Relaxed structures from a DFT study of Pd on Ge's site at the 90° Shockley partial in Ge (Fd-3m)

They can include metastable forms and reference structures, such as a clean host or a free molecule. Learned potentials proposed many of the starting structures, and made any amorphous part.

The defect in the dipole's cell (Ge575Pd, charge +2), relaxed in r2SCAN:
576
Lattice="19.6782 -19.7375 0.0104 21.9969 19.7375 -0.0297 0 0 16.0607" pbc="T T T"
Ge 20.499 -16.855 0.01
Ge 22.784 -16.019 0.012
Ge 15.723 -13.57 0.008
Ge 22.69 -13.556 0.009
Ge 18.043 -12.743 0.01
Ge 24.971 -12.689 0.008
Ge 11.002 -10.307 0.014
Ge 18.013 -10.272 0.009
Ge 24.945 -10.242 0.007
Ge 20.336 -9.453 0.008
Ge 20.368 -6.989 0.013
Ge 27.267 -6.977 0.004
Ge 15.726 -6.163 0.004
Ge 22.689 -6.164 0.011
Ge 29.566 -6.159 0.001
Ge 8.615 -6.148 0.008
Ge 8.53 -3.67 -0.001
Ge 15.832 -3.691 0.008
Ge 22.797 -3.705 0.018
Ge 29.611 -3.687 0.04
Ge 3.834 -2.88 0.018
Ge 18.204 -2.882 0.008
Ge 25.116 -2.87 0.013
Ge 18.526 -0.427 0.016
Ge 25.442 -0.425 0.015
Ge 1.126 0.412 0.021
Ge 20.861 0.411 -0.001
Ge 35.506 2.814 -0.009
Ge 7.671 2.918 -0.003
Ge 21.158 2.867 0.009
Ge 14.358 3.02 0.02
Ge 30.586 3.554 0.031
Ge 23.505 3.692 0.007
Ge 37.814 3.698 -0.014
Ge 16.662 3.76 0.008
Ge 30.638 6.065 0.012
Ge 16.725 6.199 0.01
Ge 23.617 6.156 0.006
Ge 32.986 6.921 -0.014
Ge 19.031 7.001 0.002
Ge 25.959 6.96 0.006
Ge 25.99 9.433 -0.001
Ge 12.156 9.466 -0.015
Ge 19.053 9.452 0.002
Ge 14.461 10.253 0.02
Ge 21.358 10.275 -0.006
Ge 28.32 10.254 0.008
Ge 14.432 12.687 0.046
Ge 21.321 12.737 -0.012
Ge 28.294 12.734 -0.006
Ge 16.721 13.505 -0.022
Ge 23.628 13.557 -0.013
Ge 23.526 16.021 -0.019
Ge 31.932 -2.995 0.146
Ge 3.492 -0.415 0.077
Ge 7.949 0.448 0.073
Ge 13.925 0.641 0.279
Ge 32.442 -0.649 0.666
Ge 11.604 0.648 1.31
Ge 34.771 -0.623 1.703
Ge 11.041 3.001 1.845
Ge 12.196 -6.088 1.944
Ge 12.233 -3.581 1.879
Ge 8.715 7.072 1.94
Ge 17.034 -16.857 2.01
Ge 19.333 -16.021 2.018
Ge 19.225 -13.559 2.015
Ge 26.12 -13.522 2
Ge 14.496 -12.8 2.014
Ge 21.53 -12.735 2.014
Ge 14.496 -10.302 2.009
Ge 21.496 -10.273 2.013
Ge 28.374 -10.241 1.985
Ge 16.834 -9.467 2.019
Ge 30.686 -9.477 1.994
Ge 9.837 -9.443 2.023
Ge 23.8 -9.438 2.016
Ge 30.679 -7.05 2.001
Ge 16.87 -6.985 2.025
Ge 23.829 -6.984 2.017
Ge 9.844 -6.932 2.012
Ge 19.213 -6.173 2.021
Ge 26.138 -6.162 2.013
Ge 5.037 -3.692 2.031
Ge 19.322 -3.702 2.031
Ge 26.23 -3.709 2.015
Ge 35.222 -3.011 1.996
Ge 21.667 -2.878 2.023
Ge 7.359 -2.829 2.043
Ge 14.675 -2.818 1.993
Ge 21.932 -0.418 2.026
Ge 28.732 -0.423 1.974
Ge 17.491 0.417 2.047
Ge 24.281 0.411 1.997
Ge 39.351 0.413 1.957
Ge 4.262 2.887 2.013
Ge 17.721 2.877 2.022
Ge 24.647 2.857 2.017
Ge 34.159 3.523 1.991
Ge 27.045 3.625 2
Ge 20.042 3.698 2.017
Ge 6.509 3.77 1.981
Ge 13.271 3.897 2
Ge 34.152 6.046 1.988
Ge 27.13 6.111 2.003
Ge 20.151 6.159 2.013
Ge 13.299 6.305 2.012
Ge 29.488 6.912 2.035
Ge 15.612 7.03 2.016
Ge 22.471 6.986 2.01
Ge 29.508 9.418 2.013
Ge 15.615 9.459 2.023
Ge 22.506 9.452 2.006
Ge 17.909 10.274 2.007
Ge 24.828 10.27 2.003
Ge 17.868 12.723 2
Ge 24.802 12.741 1.998
Ge 20.159 13.55 1.995
Ge 27.121 13.576 2.001
Ge 20.051 16.006 1.981
Ge 22.335 16.841 1.984
Ge 22.005 19.306 1.984
Ge 32.977 -6.284 2.094
Ge 28.537 -2.89 2.064
Ge 15.176 -0.385 2.091
Ge 4.668 0.433 2.083
Ge 31.697 2.75 2.1
Ge 32.963 -3.862 2.152
Ge 7.082 -0.358 2.196
Ge 31.047 0.349 2.388
Ge 11.743 -0.357 3.613
Ge 35.77 0.355 3.795
Ge 11.131 -2.767 3.913
Ge 38.178 -0.439 3.918
Ge 9.886 3.855 3.865
Ge 9.869 6.28 3.926
Ge 20.505 -16.852 4.025
Ge 22.789 -16.014 4.03
Ge 15.721 -13.584 4.015
Ge 22.683 -13.56 4.023
Ge 18.041 -12.753 4.02
Ge 24.973 -12.73 4.019
Ge 11.004 -10.308 4.025
Ge 18.015 -10.283 4.021
Ge 24.933 -10.283 4.019
Ge 20.337 -9.462 4.021
Ge 27.228 -9.465 4.002
Ge 13.331 -9.433 4.008
Ge 20.372 -6.996 4.024
Ge 27.229 -7.038 4.015
Ge 13.348 -6.928 3.987
Ge 29.54 -6.306 4.012
Ge 22.691 -6.167 4.023
Ge 8.685 -6.059 4.03
Ge 15.709 -6.134 4.029
Ge 29.567 -3.903 4.028
Ge 36.337 -3.769 4.027
Ge 15.786 -3.65 4.042
Ge 22.798 -3.707 4.026
Ge 8.672 -3.537 4.024
Ge 3.805 -2.89 4.027
Ge 18.177 -2.867 4.04
Ge 25.118 -2.884 4.021
Ge 3.47 -0.425 4.029
Ge 25.334 -0.426 4.019
Ge 1.141 0.419 3.998
Ge 27.645 0.382 3.978
Ge 35.482 2.823 3.967
Ge 14.294 2.91 3.988
Ge 21.161 2.87 4.029
Ge 7.619 3.018 4.016
Ge 16.608 3.705 4.024
Ge 23.507 3.7 4.02
Ge 37.805 3.683 3.98
Ge 16.703 6.16 4.024
Ge 23.623 6.167 4.018
Ge 32.994 6.92 4.006
Ge 19.014 6.975 4.018
Ge 25.968 6.972 4.007
Ge 12.157 7.077 4.012
Ge 19.043 9.432 4.012
Ge 12.151 9.5 4.017
Ge 26.007 9.453 4.006
Ge 14.471 10.239 4.037
Ge 21.348 10.262 4.013
Ge 28.343 10.291 4.011
Ge 21.312 12.724 4.005
Ge 28.341 12.789 4.003
Ge 16.724 13.522 4.016
Ge 23.617 13.544 4.004
Ge 23.507 16.007 3.994
Ge 18.907 16.844 3.988
Ge 18.485 -0.41 4.106
Ge 14.037 0.446 4.073
Ge 20.846 0.414 4.062
Ge 28.155 2.809 4.052
Ge 30.601 3.569 4.138
Ge 30.641 6.075 4.076
Ge 14.453 12.661 4.067
Ge 31.799 -3.008 4.163
Ge 8.046 0.629 4.3
Ge 31.228 -0.655 4.682
Ge 10.357 0.639 5.344
Ge 28.922 -0.649 5.756
Ge 34.906 -0.45 5.913
Ge 39.354 0.408 5.926
Ge 10.919 2.982 5.874
Ge 17.012 -16.864 6.023
Ge 19.317 -16.032 6.031
Ge 19.216 -13.567 6.032
Ge 26.118 -13.511 6.041
Ge 14.549 -12.744 6.023
Ge 21.523 -12.745 6.032
Ge 14.523 -10.265 6.013
Ge 21.486 -10.283 6.032
Ge 28.381 -10.257 6.004
Ge 23.791 -9.458 6.025
Ge 30.684 -9.462 6.036
Ge 9.838 -9.446 6.034
Ge 16.855 -9.449 6.026
Ge 16.887 -6.977 6.026
Ge 23.813 -7.007 6.031
Ge 30.682 -7.042 6.04
Ge 9.845 -6.941 6.034
Ge 19.228 -6.169 6.03
Ge 26.119 -6.203 6.023
Ge 12.192 -6.093 6.011
Ge 26.182 -3.766 6.03
Ge 5.018 -3.713 6.026
Ge 19.342 -3.704 6.035
Ge 12.221 -3.59 5.989
Ge 28.485 -3.023 6.008
Ge 21.688 -2.875 6.036
Ge 35.175 -2.922 6.01
Ge 7.32 -2.824 6.019
Ge 24.308 0.421 6.044
Ge 4.265 2.898 6.028
Ge 17.707 2.872 6.04
Ge 24.635 2.874 6.036
Ge 13.228 3.747 6.001
Ge 20.039 3.691 6.034
Ge 27.004 3.688 6.035
Ge 34.312 3.663 6.013
Ge 6.518 3.79 6.045
Ge 34.227 6.14 6.008
Ge 13.263 6.197 6.011
Ge 20.149 6.157 6.03
Ge 27.113 6.155 6.028
Ge 8.729 7.047 5.961
Ge 15.576 6.982 6.03
Ge 22.473 6.977 6.028
Ge 29.465 6.964 6.047
Ge 15.598 9.422 6.042
Ge 22.506 9.443 6.022
Ge 29.499 9.451 6.026
Ge 17.901 10.241 6.018
Ge 24.83 10.252 6.02
Ge 17.874 12.688 6.009
Ge 24.797 12.725 6.012
Ge 20.157 13.55 6.009
Ge 27.113 13.557 6.01
Ge 20.063 16.012 5.999
Ge 22.347 16.846 6.002
Ge 22.038 19.316 5.974
Ge 32.983 -6.271 6.075
Ge 32.958 -3.849 6.116
Ge 14.632 -2.816 6.074
Ge 6.8 -0.386 6.128
Ge 21.979 -0.42 6.054
Ge 4.495 0.428 6.065
Ge 17.321 0.425 6.118
Ge 31.988 2.799 6.119
Ge 14.894 -0.347 6.216
Ge 32.63 0.385 6.366
Ge 10.226 -0.39 7.624
Ge 27.944 0.344 7.843
Ge 10.852 -2.804 7.919
Ge 36.044 0.38 7.895
Ge 9.887 3.842 7.916
Ge 20.497 -16.856 8.042
Ge 22.783 -16.021 8.044
Ge 15.73 -13.564 8.038
Ge 22.688 -13.559 8.041
Ge 18.049 -12.739 8.041
Ge 24.97 -12.694 8.039
Ge 11.008 -10.296 8.044
Ge 18.017 -10.268 8.04
Ge 24.944 -10.249 8.037
Ge 13.344 -9.455 8.023
Ge 20.339 -9.45 8.039
Ge 27.246 -9.431 8.012
Ge 13.377 -6.966 8.002
Ge 20.374 -6.983 8.044
Ge 27.268 -6.991 8.03
Ge 15.731 -6.159 8.036
Ge 22.698 -6.161 8.04
Ge 29.578 -6.194 8.042
Ge 8.615 -6.147 8.039
Ge 29.617 -3.753 8.046
Ge 36.33 -3.798 7.991
Ge 8.529 -3.67 8.029
Ge 15.836 -3.687 8.042
Ge 22.812 -3.696 8.048
Ge 3.834 -2.88 8.05
Ge 18.21 -2.879 8.044
Ge 25.145 -2.876 8.039
Ge 25.529 -0.43 7.977
Ge 38.344 -0.436 7.968
Ge 28.214 2.806 7.992
Ge 35.522 2.818 8.02
Ge 7.67 2.918 8.028
Ge 21.162 2.867 8.048
Ge 23.51 3.691 8.05
Ge 37.825 3.704 8.017
Ge 16.659 3.762 8.041
Ge 30.651 6.093 8.033
Ge 16.724 6.2 8.042
Ge 23.619 6.156 8.043
Ge 9.861 6.265 7.971
Ge 32.999 6.936 8.013
Ge 12.159 7.044 8.015
Ge 19.03 7.002 8.035
Ge 25.962 6.954 8.048
Ge 25.992 9.431 8.038
Ge 12.155 9.468 8.023
Ge 19.053 9.454 8.033
Ge 14.463 10.244 8.046
Ge 21.357 10.277 8.027
Ge 28.32 10.256 8.039
Ge 21.321 12.738 8.02
Ge 28.293 12.735 8.025
Ge 16.726 13.501 8.006
Ge 23.628 13.557 8.019
Ge 23.527 16.022 8.015
Ge 18.903 16.831 8.002
Ge 3.49 -0.415 8.111
Ge 18.539 -0.425 8.063
Ge 1.124 0.411 8.057
Ge 7.946 0.448 8.103
Ge 20.883 0.411 8.056
Ge 14.355 3.023 8.051
Ge 30.623 3.594 8.052
Ge 14.439 12.673 8.069
Ge 31.927 -2.995 8.152
Ge 13.921 0.644 8.312
Ge 32.51 -0.65 8.621
Ge 11.599 0.649 9.341
Ge 34.795 -0.641 9.715
Ge 12.233 -3.58 9.909
Ge 11.039 3.002 9.877
Ge 17.035 -16.856 10.047
Ge 19.227 -13.557 10.047
Ge 26.12 -13.523 10.033
Ge 14.504 -12.793 10.044
Ge 21.532 -12.732 10.046
Ge 14.502 -10.295 10.039
Ge 21.5 -10.27 10.044
Ge 28.373 -10.241 10.018
Ge 16.839 -9.462 10.05
Ge 30.684 -9.477 10.041
Ge 23.804 -9.434 10.045
Ge 30.675 -7.052 10.048
Ge 23.838 -6.979 10.047
Ge 9.845 -6.93 10.042
Ge 26.148 -6.156 10.036
Ge 12.197 -6.086 9.975
Ge 35.232 -3.027 10.016
Ge 14.675 -2.817 10.023
Ge 28.843 -0.435 9.96
Ge 24.42 0.395 10.03
Ge 39.354 0.413 10.01
Ge 4.261 2.887 10.045
Ge 24.677 2.851 10.048
Ge 34.178 3.539 10.016
Ge 6.508 3.77 10.013
Ge 13.269 3.899 10.032
Ge 27.145 6.099 10.049
Ge 34.162 6.059 10.016
Ge 20.151 6.161 10.045
Ge 13.297 6.306 10.046
Ge 15.609 7.032 10.048
Ge 22.471 6.987 10.044
Ge 8.714 7.072 9.974
Ge 29.51 9.422 10.043
Ge 22.506 9.452 10.039
Ge 17.908 10.276 10.038
Ge 24.829 10.27 10.038
Ge 17.868 12.723 10.031
Ge 24.802 12.741 10.032
Ge 20.158 13.551 10.028
Ge 27.121 13.575 10.033
Ge 20.052 16.007 10.015
Ge 22.335 16.842 10.019
Ge 22.007 19.307 10.028
Ge 19.334 -16.019 10.051
Ge 9.84 -9.44 10.054
Ge 16.877 -6.98 10.056
Ge 32.98 -6.302 10.11
Ge 19.222 -6.168 10.053
Ge 32.975 -3.888 10.142
Ge 5.036 -3.692 10.064
Ge 19.337 -3.697 10.064
Ge 26.255 -3.7 10.051
Ge 21.69 -2.873 10.057
Ge 28.573 -2.897 10.059
Ge 7.358 -2.829 10.074
Ge 15.175 -0.383 10.122
Ge 22.019 -0.42 10.061
Ge 4.667 0.433 10.117
Ge 17.49 0.42 10.081
Ge 31.725 2.784 10.115
Ge 17.72 2.879 10.054
Ge 27.077 3.599 10.051
Ge 20.042 3.7 10.051
Ge 29.497 6.916 10.065
Ge 15.613 9.461 10.056
Ge 7.081 -0.358 10.228
Ge 31.154 0.374 10.318
Ge 11.739 -0.359 11.643
Ge 35.721 0.342 11.838
Ge 11.13 -2.768 11.943
Ge 9.886 3.855 11.897
Ge 15.718 -13.587 12.047
Ge 27.229 -9.453 12.033
Ge 13.334 -9.43 12.038
Ge 27.232 -7.019 12.048
Ge 13.351 -6.925 12.017
Ge 38.148 -0.441 11.959
Ge 1.143 0.42 12.037
Ge 35.471 2.817 12.004
Ge 14.292 2.909 12.017
Ge 7.619 3.018 12.047
Ge 23.521 3.69 12.048
Ge 37.797 3.679 12.013
Ge 23.629 6.159 12.046
Ge 9.869 6.28 11.957
Ge 33.002 6.926 12.036
Ge 19.012 6.979 12.048
Ge 25.975 6.963 12.042
Ge 12.157 7.076 12.048
Ge 19.042 9.434 12.043
Ge 26.011 9.448 12.039
Ge 21.346 10.264 12.044
Ge 28.346 10.288 12.043
Ge 21.311 12.726 12.037
Ge 28.342 12.786 12.035
Ge 16.721 13.518 12.048
Ge 23.616 13.547 12.035
Ge 23.505 16.008 12.027
Ge 18.9 16.845 12.02
Ge 20.506 -16.851 12.058
Ge 22.789 -16.011 12.062
Ge 22.685 -13.556 12.054
Ge 18.04 -12.753 12.052
Ge 24.975 -12.724 12.05
Ge 11.008 -10.304 12.056
Ge 18.018 -10.282 12.053
Ge 24.936 -10.275 12.05
Ge 20.34 -9.458 12.051
Ge 20.38 -6.993 12.056
Ge 29.53 -6.261 12.055
Ge 22.701 -6.161 12.054
Ge 8.685 -6.061 12.061
Ge 15.711 -6.132 12.059
Ge 29.578 -3.835 12.072
Ge 36.332 -3.775 12.057
Ge 22.818 -3.703 12.062
Ge 15.789 -3.648 12.07
Ge 8.671 -3.538 12.055
Ge 31.849 -3.025 12.144
Ge 3.804 -2.89 12.06
Ge 18.182 -2.865 12.067
Ge 25.145 -2.88 12.063
Ge 3.471 -0.425 12.065
Ge 18.504 -0.41 12.126
Ge 25.481 -0.439 12.089
Ge 27.87 0.286 12.071
Ge 14.032 0.445 12.101
Ge 20.877 0.411 12.077
Ge 28.225 2.78 12.12
Ge 21.171 2.869 12.054
Ge 16.605 3.708 12.054
Ge 30.653 6.084 12.103
Ge 16.701 6.163 12.055
Ge 12.15 9.497 12.054
Ge 14.467 10.243 12.071
Ge 14.448 12.666 12.098
Ge 30.633 3.584 12.167
Ge 8.047 0.629 12.331
Ge 31.179 -0.707 12.533
Ge 10.357 0.638 13.375
Ge 34.8 -0.474 13.944
Ge 10.92 2.981 13.905
Ge 14.518 -10.271 14.044
Ge 28.38 -10.251 14.035
Ge 12.191 -6.095 14.041
Ge 12.22 -3.591 14.018
Ge 35.166 -2.929 14.041
Pd 29.185 -0.47 13.958
Ge 39.337 0.405 13.958
Ge 34.291 3.647 14.049
Ge 13.229 3.744 14.032
Ge 34.216 6.127 14.041
Ge 13.265 6.191 14.041
Ge 8.729 7.051 13.991
Ge 22.506 9.442 14.049
Ge 24.829 10.256 14.046
Ge 17.871 12.69 14.042
Ge 24.797 12.726 14.039
Ge 20.153 13.55 14.04
Ge 27.114 13.556 14.041
Ge 20.056 16.013 14.031
Ge 22.341 16.846 14.034
Ge 22.027 19.316 14.006
Ge 17.008 -16.865 14.055
Ge 19.315 -16.03 14.062
Ge 19.218 -13.564 14.063
Ge 26.118 -13.507 14.071
Ge 14.54 -12.753 14.055
Ge 21.526 -12.737 14.063
Ge 21.496 -10.271 14.063
Ge 16.852 -9.453 14.056
Ge 30.679 -9.451 14.067
Ge 9.838 -9.45 14.066
Ge 23.803 -9.436 14.056
Ge 16.886 -6.979 14.056
Ge 23.834 -6.976 14.065
Ge 30.672 -7.024 14.069
Ge 9.844 -6.943 14.065
Ge 32.976 -6.265 14.109
Ge 19.227 -6.17 14.059
Ge 26.149 -6.153 14.06
Ge 32.946 -3.844 14.148
Ge 5.019 -3.713 14.057
Ge 19.343 -3.705 14.062
Ge 26.252 -3.69 14.08
Ge 21.689 -2.875 14.063
Ge 7.321 -2.825 14.05
Ge 14.631 -2.817 14.102
Ge 28.549 -2.833 14.056
Ge 21.997 -0.421 14.071
Ge 4.5 0.43 14.096
Ge 17.32 0.424 14.134
Ge 24.337 0.406 14.069
Ge 4.267 2.9 14.058
Ge 17.707 2.871 14.065
Ge 24.645 2.86 14.063
Ge 20.039 3.691 14.056
Ge 27.021 3.657 14.076
Ge 6.519 3.793 14.075
Ge 27.122 6.135 14.059
Ge 20.149 6.156 14.056
Ge 15.575 6.986 14.062
Ge 22.474 6.976 14.053
Ge 29.47 6.953 14.081
Ge 15.596 9.428 14.075
Ge 29.5 9.443 14.059
Ge 17.899 10.243 14.051
Ge 6.803 -0.386 14.16
Ge 14.894 -0.348 14.239
Ge 31.96 2.779 14.159
Ge 32.452 0.329 14.408
Ge 10.227 -0.391 15.654
Ge 10.853 -2.805 15.949
Ge 27.832 0.223 15.872
Ge 35.984 0.372 15.908
Ge 9.889 3.842 15.945
Ge 27.248 -9.423 16.041
Ge 13.373 -6.971 16.032
Ge 36.316 -3.794 16.03
Ge 38.303 -0.441 15.987
Ge 28.178 2.725 16.036
Ge 9.862 6.266 16
Ge 12.161 7.041 16.041
Ge 18.893 16.83 16.033
Ge 13.338 -9.462 16.053
